First-principles data

ZrWCO in R3m
functional: PBEsol
average DOS within approximately ±0.4 eV of the Fermi level: 0.340 states/eV per atom

RhLaGe3 in Fmm2, orthorhombic, neutral antisite germanium on the rhodium sublattice, +1.2% biaxial epitaxial strain on (110) (ordered-phase indexing), 25-atom simulation cell
functional: PBEsol
mean outward displacement of first-shell atoms from the defect site: 0.130 angstrom
maximum displacement of a host atom from its unrelaxed position: 0.150 angstrom